Calculated properties

| Formula | Space group | Case | Functional | κ_ph [W/(m K)] | Monoisotopic lattice thermal conductivity [W/(m K)] | Phonon thermal conductivity for a grain size of 100 nm [W/(m K)] | Lattice heat diffusivity [mm²/s] | Constant-volume volumetric heat capacity ρc_v [MJ/(m³ K)] | Specific-heat-weighted anharmonic phonon linewidth in percent of frequency |
|---|---|---|---|---|---|---|---|---|---|
| europium trichloride (EuCl3) | P2_1/m, no. 11 | at 300 K | r²SCAN+rVV10 | 1.7 | 1.7 | 1.4 | 1.1 | 1.61 | 3.5 |